Computed values

Q: What does HSE06-D3//r²SCAN+rVV10 give for H₂O adsorbate on a bare silicon (100) substrate, p(2×2) buckled-dimer surface (coverage 0.85 per nm², intact) (remark: the same calculation in r2SCAN+rVV10 missed its lab check)?
A: The ΔE_ads (negative means binding) is -0.89 eV.

Q: What does r²SCAN+rVV10//rev-vdW-DF2 give for cyclo[C(CHCH3)CHCHCHCH] adsorbed on Ni(111) (remark: the same calculation in rev-vdW-DF2 missed its lab check)?
A: The binding energy to the surface (negative if bound) is -3.00 eV and the ΔE_form (ref. CH₄(g) and H₂(g)) is 6.34 eV.

Task: estimate the ωB97M-V//r²SCAN+rVV10 result for HNEtMe adsorbed on bare monoclinic HfO2(-111) (coverage 0.76 per nm², intact).
Answer: ΔE_ads (negative means binding) -1.77 eV

Task: estimate the ωB97M-V//r²SCAN+rVV10 result for H₂S adsorbed on α-cristobalite SiO₂(101) with 4.9 OCH₃ per nm² (coverage 0.61 per nm², intact) (remark: not checked against measurements; distant slab atoms move, so it may depend on the cell's size).
Answer: ΔE_ads (negative means binding) -0.31 eV

Q: What does RPBE//rev-vdW-DF2 give for SiF3I adsorbed on Si-terminated tetragonal WSi2(112) (remark: the same calculation in rev-vdW-DF2 missed its lab check)?
A: The binding energy to the surface (negative if bound) is 0.16 eV and the formation energy w.r.t. HF(g) + SiH₄(g) + HI(g) + H₂(g) is -3.83 eV.

Q: What does ωB97M-V//r²SCAN+rVV10 give for AlMe2Cl adsorbed on AlN(0001), with NH2 on three in four of the top Al atoms and NH3 on the rest (coverage 1.00 per nm², intact) (remark: not checked against measurements; the slab has an unscreened polarization field; counts from the monomer, though the vapour can be largely dimers)?
A: The ΔE_ads (negative means binding) is -1.42 eV.

Task: estimate the HSE06-D3//r²SCAN+rVV10 result for SnMe(NMe2)3 adsorbed on hydroxylated α-Al2O3(0001), with 15.3 bridging OH per nm² (coverage 0.73 per nm², intact) (remark: not checked against measurements).
Answer: ΔE_ads (negative means binding) -1.25 eV

Q: What does r²SCAN+rVV10 give for atomic H adsorbed on Mo(110), with half a layer of O in threefold hollows (2×1) (coverage 0.89 per nm²) (remark: not checked against measurements)?
A: The ΔE_ads (negative means binding) is -2.80 eV and the adsorption energy E_ads, with ½ E(H₂) as the adsorbate reference is -0.47 eV.